When N on O's site next to N on O's site in alpha-Al2O3 in R-3c (charge +2, spin 1, about C1 symmetry, nucleus: Al with 4 O at 1.74 to 2.08 Å and 2 N at 1.94 to 2.08 Å, 1.94 Å from the atom with the most spin) is calculated with r²SCAN on HSE06 geometries, the aluminum-27 nuclear quadrupole coupling eQV_zz/h is 6.66 MHz and the spin-up minus spin-down electron count in the atom's Voronoi cell is 0.040 electrons. When As on N's site in wurtzite AlN in P63mc (charge +2, spin 1, about Cs symmetry, nucleus: Al with 4 N at 1.85 to 2.15 Å, 1 As at 2.49 Å and 3 Al at 2.62 Å, 2.49 Å from the atom with the most spin) is calculated with DD-PBE0 on HSE06 geometries, the aluminum-27 nuclear quadrupole coupling eQV_zz/h is 16.1 MHz and the spin-up minus spin-down electron count in the atom's Voronoi cell is 0.044 electrons.